Calculated properties

CoPt2 (P-62m), (10-10) surface, 6.3 Å film by PBEsol → density of states within about 0.2 eV of the Fermi level 1.322 states/eV per atom, spin polarisation near the Fermi level -62.76 %, largest spin moment on one atom 2.155 μB
V4InGaC2 (P-6m2, No. 187), (11-20) slab, 4.4 Å thick by HSEsol (remark: doubtful) → density of states within about 0.2 eV of the Fermi level 0.274 states/eV per atom
TiTa2NbC4 (I-4m2, No. 119) by mBEEF → density of states within about 0.2 eV of the Fermi level 0.312 states/eV per atom
Rb3O4F (I4/mmm, No. 139), (110) slab, 11.4 Å thick by PBEsol → density of states within about 0.2 eV of the Fermi level 1.404 states/eV per atom
NbZnGa (P4/nmm, No. 129), (100) slab, 5.5 Å thick by optB88-vdW (remark: doubtful) → density of states within about 0.2 eV of the Fermi level 0.626 states/eV per atom
Nb4W5 (I4/mmm) by LDA → density of states within about 0.2 eV of the Fermi level 0.571 states/eV per atom
YAu2In (P6_3/mmc, No. 194), (11-20) slab, 9.4 Å thick by SOGGA → density of states within about 0.2 eV of the Fermi level 0.649 states/eV per atom
V4Pt (R-3m, No. 166), (10-11) slab, 10.5 Å thick by WC → density of states within about 0.2 eV of the Fermi level 1.096 states/eV per atom
Sc5PSe4 (I4/m, No. 87) by r2SCAN → density of states within about 0.2 eV of the Fermi level 0.464 states/eV per atom
NiAg2Al5 (R3m, No. 160) by r2SCAN → density of states within about 0.2 eV of the Fermi level 0.409 states/eV per atom
Ru4Ni3, (100) film, about 8 Å thick ({221} on the underlying cubic axes), with Fe for the outermost Ru by TM → density of states within about 0.2 eV of the Fermi level 1.250 states/eV per atom, spin polarisation near the Fermi level -9.06 %, largest spin moment on one atom 2.933 μB
CoAg2Al2 (R3m, No. 160) by r2SCAN → density of states within about 0.2 eV of the Fermi level 0.315 states/eV per atom, spin polarisation near the Fermi level -6.38 %, largest spin moment on one atom 1.704 μB